Computed values

BaAuGe (P63/mmc), neutral Ge interstitial, 24-atom cell; DFT-r2SCAN; maximum host-atom displacement Δr_max 2.049 Å
HgCd2S2Se(0 1 0) surface (Imm2), 8.4 Å thick layer; DFT-r2SCAN; electron affinity χ 4.47 eV